PuCmFe<sub>4</sub> (F-43m, #216) by DFT (r2SCAN) => density 12.01 g/cm³, energy above competing phases 36 meV/atom, cohesive energy 4.25 eV/atom, states at Fermi level 0.87 per eV per atom
LiBePO4 (R3), (3-1-21) surface by DFT (r2SCAN) => surface energy 1.09 J/m2
ordered Hg<sub>0.5</sub>Zn<sub>0.5</sub>O (R-3m, #166) by AFQMC on cohesion (with the RPA's size correction) => cohesive energy by AFQMC 2.83 eV per atom, share of the cohesive energy that comes from correlation 62 %
ScMoO<sub>2</sub> (P6<sub>3</sub>/mmc, #194) by DFT (r2SCAN) => volume 13.3 Å³/atom
Sb<sub>2</sub>Se<sub>2</sub>S(301) (Pnma, #62) by r²SCAN+rVV10 => surface energy 0.26 J/m2
Mg4Te3S (Pmm2) by r²SCAN+rVV10 => formation energy -1.15 eV/atom
Mn2HgCd (I4/mmm), compare: mixture by PBEsol against the same mixture relaxed again => energy in PBEsol above the mixture of its competing phases 349 meV per atom
NbSe (P21/m), no spin by r²SCAN+rVV10 => volume 21.1 Å³/atom
Li<sub>4</sub>FeRh<sub>5</sub>O<sub>11</sub> (P6<sub>3</sub>/mmc, #194) by r²SCAN+U => formation energy -1.43 eV/atom
La3Re3O11 (Pn-3) by DFT-PBEsol => density 9.25 g/cm³, energy above competing phases 32 meV/atom, states at Fermi level 0.07 per eV per atom
Cu<sub>3</sub>Ni<sub>2</sub>Re<sub>2</sub>O<sub>12</sub> (Pn-3, #201) by r²SCAN+U (remark: the magnetic order is undecided) => magnetic moment 0.37 μB/atom
CsNiO<sub>2</sub> (C2/m, #12) by DFT (r2SCAN) => density 4.25 g/cm³, energy above competing phases 1 meV/atom, cohesive energy 4.08 eV/atom
AuNbSe<sub>4</sub> (P2<sub>1</sub>/c, #14) by r²SCAN+rVV10 => magnetic moment 0.00 μB/atom
K<sub>4</sub>Fe<sub>3</sub>GaO<sub>8</sub> (Cc, #9) by PBE0 => magnetic moment 0.00 μB/atom
B3As (C2) by a learned potential, on a structure that the potential relaxed and DFT didn't => volume by a learned potential, on a structure that it relaxed and DFT didn't 10.61 Å³ per atom, formation energy by a learned potential, on a structure that it relaxed and DFT didn't 0.001 eV per atom, energy above rivals by a learned potential, on a structure that it relaxed and DFT didn't 192 meV per atom
CsScGeSe<sub>4</sub> (I-4, #82), gap: G0W0, wavelength: 589, thickness: 500 by G₀W₀@r²SCAN => calculated band gap by G0W0 to which the spectrum is moved 3.87 eV
Ti<sub>9</sub>Mo<sub>3</sub>Al<sub>4</sub> (P4/mmm, #123) by DFT (r2SCAN) => bulk modulus 140 GPa
Zn3NiTe5 (Pbam) by r²SCAN+rVV10 (remark: the magnetic order is undecided) => magnetic moment 0.04 μB/atom
MoF<sub>6</sub>·H<sub>2</sub>O (C2, #5) by hybrid DFT (HSE06) => calculated band gap 4.64 eV
ScTiO3 (R-3) by r²SCAN+U => density 4.17 g/cm³, energy above competing phases 33 meV/atom
TiP (I41md) by r²SCAN+rVV10 => calculated band gap 0.00 eV
Cu2Ru2O5 (C2/m) by DFT (r2SCAN) => magnetic moment 0.00 μB/atom
Mg<sub>3</sub>InN<sub>3</sub> (Ima2, #46) by DFT (r2SCAN) => density 4.20 g/cm³, energy above competing phases 23 meV/atom, cohesive energy 3.79 eV/atom
Ac4NiMn3O12 (R-3) by r²SCAN+U fit to orders, Monte Carlo => Curie temperature by the fit to orders 443 K
LuVRu<sub>4</sub>Sn<sub>2</sub>(001) (P4/mmm, #123) by DFT (r2SCAN) => surface energy 2.09 J/m2
triberyllium diphosphide (P-4m2, #115) by the learned potential PET-MAD, at its own relaxed structure and not DFT's => volume in a learned potential, at its own relaxed structure 13.06 Å³ per atom, formation energy in a learned potential, at its own relaxed structures -0.322 eV per atom, energy above rivals in a learned potential, at its own relaxed structures 14 meV per atom
Al<sub>3</sub>NbO<sub>6</sub> (C2/m, #12) by DFT (r2SCAN) => formation energy -3.00 eV/atom
Zn<sub>2</sub>O (P4<sub>2</sub>/mmc, #131) by DFT (r2SCAN) => formation energy -0.83 eV/atom
SrCoMnN<sub>2</sub> (Pmmn, #59) by DFT (r2SCAN) => density 5.87 g/cm³, energy above competing phases 97 meV/atom, cohesive energy 4.44 eV/atom, states at Fermi level 0.38 per eV per atom
Ti<sub>7</sub>B<sub>10</sub>C<sub>2</sub> (P-6m2, #187) by DFT (r2SCAN) => volume 8.9 Å³/atom
Ga<sub>3</sub>O<sub>4</sub> (C2/c, #15) by DFT (r2SCAN) => formation energy -1.94 eV/atom
TiHS (P-6m2, #187) by linear response in r²SCAN => electron-phonon coupling λ in r2SCAN 0.80